Calculated properties

1. HCOOH(ads) → COOH(ads) + H(ads) on chd-precovered (1.2 nm⁻²) Ru(101̄5), 1.69 nm² cell, chd: 1,3-cyclohexadiene: harmonic transition-state theory on RPBE//rev-vdW-DF2 (remark: any barrier to entering the layer is left out; the saddle is mainly another motion than the bond's breaking) log10 of the probability of reaction per impinging gas molecule at 300 °C, provided the layer does not block it -1.7
2. reaction Rh(C2H4)2(acac)* → Rh(C2H4)(acac)* + C2H4* on Rh(211) precovered with 7.9 O per nm², 1.78 nm² cell, acac: acetylacetonate: harmonic transition-state theory on RPBE//rev-vdW-DF2 (remark: the surface itself rearranges; any barrier to entering the layer is left out; DFT didn't follow the whole path; may be too fast, as any rise to the separated fragments isn't counted) log10 of the probability of reaction per impinging gas molecule at 300 °C, provided the layer does not block it -26.5
3. decomposition of Si₂H₆* to SiH₃SiH₂* + H* over silicon-terminated TaSi₂(101̄2) with preadsorbed chlorine (9.2 atoms/nm²), slab area 1.53 × 10⁻¹⁴ cm² per cell: harmonic transition-state theory on rev-vdW-DF2 (remark: this method missed its lab check on clean surfaces' barriers; the layer has a lower arrangement that the search missed; the surface itself rearranges; counts from the reactant's rearranged layer; the top may be too high, as its layer is in a higher form than the reactant's; may include a further rebuilding of the surface; the layer is metastable; no saddle was found on the path) log10 of the probability of reaction per impinging gas molecule at 300 °C, provided the layer does not block it -16.0
4. HCOOH* → CHOH* + O* on Mo(110) precovered with 1.7 C₆H₆/nm², slab area 1.75 × 10⁻¹⁴ cm² per cell: harmonic transition-state theory on optB88-vdW//rev-vdW-DF2 (remark: the same calculation in rev-vdW-DF2 missed its lab check on clean surfaces' barriers; the barrier may be too high, as the path starts above the reactants' lowest state; any barrier to entering the layer is left out) log10 of the probability of reaction per impinging gas molecule at 300 °C, provided the layer does not block it 0.0